Q: What does DFT-PBEsol give for the Sn_As defect in trigonal Cu2UAs2 [P-3m1, no. 164] (1 out of 18)?
A: The density of states within about 0.4 eV of the Fermi level is 1.065 states/eV per atom, the spin polarisation near the Fermi level is 84.08 %, the net spin moment of the cell is 17.02 μB and the largest spin moment on one atom is 1.790 μB.

Task: estimate the DFT (r2SCAN) result for hexagonal MnK6Te4 [P63mc, no. 186].
Answer: largest spin moment on one atom 4.520 μB